First-principles data

formula, case, method, remark, C_Q(⁹¹Zr) [MHz], EFG asymmetry parameter η, spin density integrated over the atom's Voronoi cell [electrons], s-orbital spin population in the atom's PAW sphere [electrons], integrated d spin density inside the atomic PAW sphere [electrons], f-orbital spin population in the atom's PAW sphere [electrons]
m-zirconia, "nitrogen dopant on an oxygen site, charge 0, spin 1/2, on the O site with 3 Zr at a mean 2.09 Å, about C1 symmetry, nucleus: Zr with 6 O at 2.07 to 2.28 Å and 1 N at 2.12 Å, 2.12 Å from the atom with the most spin", hybrid DFT (HSE06), this charge is never the stable one, -22.3, 0.55, 0.005, -0.002, -0.002, 0.001